Within r2SCAN+D3(BJ), Se1 Te1 W1 [No. 164] is found to have a volume of 22.9 Å³/atom.

Within DFT-PBEsol, As2 In4 P1 Sb1 [No. 82] is found to have a volume of 29.0 Å³/atom.

Within DFT (r2SCAN), Co1 Hf1 Ni1 Si2 [No. 129] is found to have a volume of 13.2 Å³/atom.

Within SevenNet-0 (machine-learned potential), Hf1 O4 Ti1 [No. 4] is found to have a volume of 10.4 Å³/atom.

Within PET-OMat-S (machine-learned potential), Ge1 Pd1 W1 [No. 189] is found to have a volume of 15.5 Å³/atom.

Within rigid-ion Morse (force field), CoMg3ZnO5 [Imm2] is found to have a volume of 9.4 Å³/atom.

As3 Ga1 In4 Sb2 [No. 8] was studied in PET-OMat-S (machine-learned potential), where its volume equals 31.0 Å³/atom.

Hf1 N4 V1 Zr2 [No. 65] was studied in DFT-PBEsol, where its volume equals 11.0 Å³/atom.